Calculated properties

Calculations on adsorbed O2 on 4H-SiC(000-1):H with every surface C site bearing one H (molecular adsorption, coverage 1.02 nm⁻²) with rev-vdW-DF2//r2SCAN+rVV10 (remark: not checked against measurements; the gap nearly closes, so it's sensitive to the cell and method; at best metastable, as a reacted form is lower in r2SCAN+rVV10) yield an adsorption energy (negative if bound) of -0.10 eV.
Calculations on an O atom (neighbours Ga at 1.85 Å (which has 4 O), Ga at 1.88 Å (4 O), Ga at 2.00 Å (5 O)) in a-InGaZnO (In:Ga:Zn = 2:3:1) (defect-free quenched configuration #6, spectral broadening 1 eV, measured ZnO peak used as the energy calibration standard) with r2SCAN with half a core hole (remark: not checked against measurements; a learned potential made the glass) yield a peak cross-section of the O K-edge absorption (the only peak) of 1.26 Mb.
Calculations on nitrogen incorporated on the oxygen sublattice (N_O) in A-type La2O3 (net magnetization 1 μB (q = +6), 0 μB (q = +5), metastable geometry for q = +5) with HSE06 (remark: it has rearranged away from the named sites; one charge is never the lowest (negative U); an unsure charge correction; the host also self-traps holes; such barriers missed their lab check, and real ones can be far lower) yield a classical capture barrier from the configuration-coordinate curves (hole capture at charge +5) of 0.13 eV.
With CCSD(T)//ωB97X-D3(BJ), we obtain for the ligand-exchange pathway from ZrCl4 + BBr3 to ZrBrCl3 + BBr2Cl in the gas phase (remark: not checked against measurements; its basis overbinds saddles with such heavy atoms, so the barrier is probably too low) a transition-state enthalpy at 298 K (relative to the separated reactants, singlet path, step 1 of 2) of 7.0 kJ/mol.
Calculations on an ordered monolayer of the amine C8H19N (R-NH2 → RNH2*, R = octyl) on Ni(111) (clean surface) (Γ = 4.81 molecules nm⁻², 1/cell) with optB88-vdW on rev-vdW-DF2 geometries (remark: not checked against measurements; uncertain by about 0.2 μB) yield a change in the ferromagnetic slab's spin moment on coating of -0.2 μB per molecule.
Calculations on hydrogen in an interstitial position (H_i) in Ge-I (at the measured lattice, charge 0, spin 1/2, about D3d symmetry, nucleus: Ge with 4 Ge at 2.44 to 2.45 Å, 7.66 Å from the atom with the most spin, mean of 6 alike) with HSE06 (remark: this charge is never the stable one; probably depends on the cell's size; the isotropic part lacks core polarization) yield an isotropic ⁷³Ge hyperfine coupling a of -8.05 MHz and an axial ⁷³Ge hyperfine coupling b (A∥ = a + 2b) of -0.12 MHz.
Calculations on the band of the skeletal bend at W bonded to five F and O (mixed with the Ru-F stretch of F bonded to Ru and W; one mode per cell) at the reacting site after the step WF6 → WF5* + F* on Ru(0001), with a quarter layer of O in hcp hollows (2×2) (1.0 nm² cell) with PBEsol (remark: such values missed their lab check in r2SCAN+rVV10; the product may have lower forms) yield a harmonic wavenumber of 344 cm-1.
Calculations on a recoiling S atom in MoS2 (2H, bonded to 3 Mo, 150-atom periodic cell, 0 K, lattice optimised with r2SCAN+rVV10, four-index PKA direction [-1 0.04 0.96 0.42], 4° from the closest bond, path 0.2 Å from the Mo atom lying 2.4 Å ahead, ER = 24.8 eV (single run)) with r2SCAN molecular dynamics yield a potential energy over the perfect crystal's (at 39.93 fs) of 9.30 eV, a potential energy over the perfect crystal's (at 58.81 fs) of 15.54 eV, a potential energy over the perfect crystal's (at 87.36 fs) of 17.63 eV, a potential energy over the perfect crystal's (at 132.12 fs) of 17.58 eV, a potential energy over the perfect crystal's (at 196.41 fs) of 16.34 eV and a potential energy over the perfect crystal's (at 298.23 fs) of 11.79 eV.
With HSE06 on r2SCAN+rVV10 geometries, we obtain for the polar Pca2₁ phase of HfO2 with 6.25 cat.% La and compensating vacancies on 1.56% of O sites, the La filling adjacent cation planes perpendicular to b in turn (stress-free Hf30La2O63 supercell, uniform ferroelectric switching through the tetragonal phase) (remark: not checked against measurements; the tetragonal structure is distorted) a switching barrier of 66.0 meV per formula unit.
Calculations on the etch step *InBr2 + Br2(g) → *InBr2-Br + Br (on 1 As), where Br is shared with In (Br2 splitting its Br-Br bond; once the site has reacted with 2 Br2) on bare InAs(110) (1.57 nm² cell) with RPBE//r2SCAN+rVV10 (remark: not checked against measurements; a higher saddle may lie on the way; a lower path may exist; the saddle covers only a later part of the step; the saddle covers only part of the step; the saddle may be that of another motion) yield a reverse barrier of 1.86 eV.
With G0W0@ωB97X-D3(BJ)//ωB97X-D3(BJ), we obtain for gaseous Mg(iPr-amd)2 (name: bis(N,N'-diisopropylacetamidinato)magnesium) a binding energy of occupied level 1 (counted from the highest, with levels of like energy grouped) of 7.3 eV.
With r²SCAN, we obtain for an O atom (bonded to 3 In and 1 Zn; 3.34 Å from the defect) at interstitial H (charge -1; as a hydroxyl; nearest metals Zn at 2.4 Å, In at 2.5 Å, Zn at 2.6 Å, In at 2.8 Å and In at 3.1 Å) in amorphous InZnO_x (In/Zn = 2/1) (remark: not checked against measurements; a learned potential made the glass; metals trap two of the electrons, and in HSE06 such forms are almost never as stable as charge +1; includes a lasting rearrangement of the glass; without the cell's charged background, about 0.2 eV higher per unit of positive charge; with the core hole its sign may differ) an initial-state O 1s binding-energy shift (relative to its element's mean in the defect-free film) of -0.09 eV and an initial-state O 1s binding-energy shift (relative to the same atom without the defect) of 0.00 eV.